compound; space group; case; theory; remark; phonon-limited resistivity at 300 K [μΩ cm]
In₂OY₄; #139; -; PBEsol; doubtful; 104.2
HfLiZn; #187; -; PBEsol; -; 57.2
CHf₃N₂; #189; -; PBEsol; doubtful; 71.2
TiV₃; #129; -; PBEsol; doubtful; 66.3
TaVCSi; P-3m1; -; PBEsol; -; 24.5
Sr2MgCu; P4mm; on the lattice of Sr2MgAg; r2SCAN; -; 24.0
AgAuCa; #74; -; PBEsol; -; 16.7
HfScZr₂; #65; -; PBEsol; -; 45.0